r2SCAN+rVV10 predicts that ordered MoSe₁.₅Te₀.₅ (space group P3m1, trigonal) (remark: doubtful: it includes the strain energy of another functional's geometry) has a heat of formation of -0.6 eV atom⁻¹.

SevenNet-l3i5 (machine-learned potential) gives CoNi₃Si₄ (space group Pm, monoclinic) a heat of formation of -0.5 eV atom⁻¹.

DFT (r2SCAN) predicts that CuAu-I-type PtMn has a heat of formation of -0.7 eV atom⁻¹.

PET-OMAD-S (machine-learned potential) predicts that BaHg₂As₂ (space group I4/mmm, tetragonal) has a heat of formation of -0.4 eV atom⁻¹.

MACE-MPA-0 (machine-learned potential) predicts that Rb₂TaNbO₆ (space group Fm3̄m, cubic) has a heat of formation of -2.6 eV atom⁻¹.

DFT-PBEsol gives Sr₂TiZrO₆ (space group P4/mmm, tetragonal) a heat of formation of -3.3 eV atom⁻¹.

DFT-PBE gives HfZr2TiSe8 (space group P-4m2) a heat of formation of -1.0 eV atom⁻¹.

SevenNet-0 (machine-learned potential) predicts that GaAl₂BN₄ (space group P3m1, trigonal) has a heat of formation of -0.9 eV atom⁻¹.

DFT (LDA) gives YIn₂GaN₄ (space group Cm, monoclinic) (remark: doubtful: it includes the strain energy of another functional's geometry) a heat of formation of -0.6 eV atom⁻¹.

DFT (LDA) gives TiNbN₂ (space group P4/mmm, tetragonal) a heat of formation of -1.7 eV atom⁻¹.

MACE-MPA-0 (machine-learned potential) gives Co₃PdNi₂ (space group P3m1, trigonal) a heat of formation of 0.1 eV atom⁻¹.

PBE+U predicts that Mn₄PtO₅ (space group P2/m, monoclinic) has a heat of formation of -1.5 eV atom⁻¹.

WC gives SnTiSi2O8 (space group Pmmm) (remark: doubtful: it includes the strain energy of another functional's geometry) a heat of formation of -2.4 eV atom⁻¹.

DFT (LDA) predicts that IrRh₂Al (space group P4/mmm, tetragonal) (remark: doubtful: it includes the strain energy of another functional's geometry) has a heat of formation of -0.4 eV atom⁻¹.

DFT (r2SCAN) gives ZrWC2 (space group Pmm2) a heat of formation of -0.1 eV atom⁻¹.

DFT-PBEsol predicts that normal spinel MgGa₂O₄ has a heat of formation of -2.2 eV atom⁻¹.

DFT-PBE gives ordered Ga₀.₅Sc₀.₅N (space group C2/m, monoclinic) a heat of formation of -1.1 eV atom⁻¹.

PET-OMat-S (machine-learned potential) predicts that MoGe (space group P2₁3, cubic) has a heat of formation of -0.1 eV atom⁻¹.

MACE-MPA-0 (machine-learned potential) predicts that ordered Cd₃Sb₁.₅As₀.₅ (space group R3̄m, rhombohedral) has a heat of formation of 0.1 eV atom⁻¹.

DFT-PBE predicts that ordered Zr₀.₅Ti₀.₅S₂ (space group P4/nbm, tetragonal) (initial Pban structure) has a heat of formation of -1.2 eV atom⁻¹.

DFT (LDA) predicts that NbPBr (space group P3m1, trigonal) (remark: doubtful: it includes the strain energy of another functional's geometry) has a heat of formation of -0.6 eV atom⁻¹.

PET-MAD-S 1.6 (machine-learned potential) gives InGaAl₂P₄ (space group P4̄m2, tetragonal) a heat of formation of -0.6 eV atom⁻¹.

DFT (r2SCAN) predicts that Ag₅CuSn₂ (space group Pmm2, orthorhombic) has a heat of formation of 0.1 eV atom⁻¹.

r2SCAN+rVV10 gives MoReSe4 (space group Cm) (remark: doubtful: it includes the strain energy of another functional's geometry) a heat of formation of -0.5 eV atom⁻¹.

revPBE predicts that V3Ga (space group Cmmm) (remark: doubtful: it includes the strain energy of another functional's geometry) has a heat of formation of -0.1 eV atom⁻¹.

DFT-PBE gives Sr2GaMnO5F (space group Pmmm) (remark: not the ground state; doubtful: it includes the strain energy of another functional's geometry) a heat of formation of -2.4 eV atom⁻¹.

DFT-PBE predicts that ZrNi3Si8 (space group C222) (remark: doubtful: it includes the strain energy of another functional's geometry) has a heat of formation of -0.1 eV atom⁻¹.

vdW-DF-cx predicts that W₃Ni₂ (space group P4/mmm, tetragonal) has a heat of formation of 0.1 eV atom⁻¹.

PBE+D3(BJ) predicts that Cu₂BiSbTe₄ (space group P2₁/m, monoclinic) has a heat of formation of 0.0 eV atom⁻¹.

PET-OMat-S (machine-learned potential) predicts that spinel Sn3N4 (space group Fd-3m) has a heat of formation of 0.2 eV atom⁻¹.

rev-vdW-DF2 gives HfV₄Si₃ (space group I4/mcm, tetragonal) a heat of formation of -0.4 eV atom⁻¹.

revPBE gives In2Ga3AlSb6 (space group Cm) (remark: doubtful: it includes the strain energy of another functional's geometry) a heat of formation of -0.2 eV atom⁻¹.